- LiAgO2 [I4122], (101) surface: r2SCAN+rVV10 (remark: may be polar) surface formation energy 1.2 J/m²
- NiBiSe(100) [P213, No. 198]: r2SCAN+rVV10 surface formation energy 0.7 J/m²
- TlBiCl6 [C2], (111) surface: vdW-DF3-opt2 surface formation energy 0.2 J/m²
- Nd4N2Se3 [C2/m], (20-1) surface: r²SCAN surface formation energy 0.7 J/m²
- Pt2Be [Fm-3m], (100) surface, another cut: PBE surface formation energy 1.7 J/m²
- CaPt [Pm-3m], (111) surface: r2SCAN+rVV10 surface formation energy 1.2 J/m²
- Rh4La3Si4(001) [I4/mmm, No. 139]: r²SCAN surface formation energy 0.4 J/m²
- NbAs [I41md], (001) surface: r²SCAN surface formation energy 2.1 J/m²